Q: What does r²SCAN give for Er on Si's site in β-Si3N4 (space group P63/m) (remark: this charge state isn't settled)?
A: The distance from the Er atom to its nearest neighbour, N (charge +2) is 2.18 Å, the displacement of the Er atom from the lattice site (charge +2) is 2.19 Å, the distance from the Er atom to its nearest neighbour, N (charge +1) is 2.17 Å and the displacement of the Er atom from the lattice site (charge +1) is 2.07 Å.

Q: What does DD-RSH-CAM give for Er on Al's site in wurtzite AlN (space group P63mc)?
A: The distance from the Er atom to its nearest neighbour, N (charge +1) is 2.13 Å, the displacement of the Er atom from the lattice site (charge +1) is 0.15 Å, the distance from the Er atom to its nearest neighbour, N (charge 0) is 2.15 Å and the displacement of the Er atom from the lattice site (charge 0) is 0.06 Å.

Task: estimate the DD-RSH-CAM result for Er_Ga in ordered Ga₀.₁₂₅Al₀.₈₇₅N (space group Cm) (ordered alloy).
Answer: distance from the Er atom to its nearest neighbour, N (charge +1) 2.13 Å, displacement of the Er atom from the lattice site (charge +1) 0.16 Å, distance from the Er atom to its nearest neighbour, N (charge 0) 2.14 Å and displacement of the Er atom from the lattice site (charge 0) 0.06 Å